crystal, space group, theory, result
Cu2 Ge1 S4 Sr1, "C2, no. 5", r²SCAN, mean on site force constant (Sr) 54 N/m; mean on site force constant (Cu) 73 N/m; mean on site force constant (Ge) 253 N/m; mean on site force constant (S) 140 N/m
Ga1 La2 O6 Sc1, "P2₁/c, no. 14", r²SCAN, mean on site force constant (La) 182 N/m; mean on site force constant (Sc) 290 N/m; mean on site force constant (Ga) 257 N/m; mean on site force constant (O) 164 N/m
Ba3B6O11(OH)2, Pc, r²SCAN, mean on site force constant (Ba) 102 N/m; mean on site force constant (H) 243 N/m; mean on site force constant (B) 554 N/m; mean on site force constant (O) 385 N/m
In2 S3 Zr1, "P2₁/m, no. 11", r2SCAN+rVV10, mean on site force constant (In) 33 N/m; mean on site force constant (Zr) 157 N/m; mean on site force constant (S) 102 N/m
AgBiIn4S8, R3m, r²SCAN, mean on site force constant (Ag) 47 N/m; mean on site force constant (Bi) 132 N/m; mean on site force constant (In) 114 N/m; mean on site force constant (S) 109 N/m
Hf1 O6 Ta1 V1, "P4₂nm, no. 102", r2SCAN+U, mean on site force constant (Hf) 333 N/m; mean on site force constant (Ta) 429 N/m; mean on site force constant (V) 281 N/m; mean on site force constant (O) 216 N/m
Fe3B7O14, Cc, r2SCAN+U, mean on site force constant (Fe) 191 N/m; mean on site force constant (B) 551 N/m; mean on site force constant (O) 412 N/m
Cu1 La1 Se2, "P2₁/c, no. 14", r²SCAN, mean on site force constant (La) 107 N/m; mean on site force constant (Cu) 46 N/m; mean on site force constant (Se) 98 N/m